GaSb, substitutional sulfur impurity at the antimony site, in the q = +1 charge state by r2SCAN meta-GGA -> S–Ga distance to the 4 nearest Ga neighbors 2.55 angstrom, radial force constant k_r between S and each of its 4 nearest Ga neighbours 1.3 eV/Å²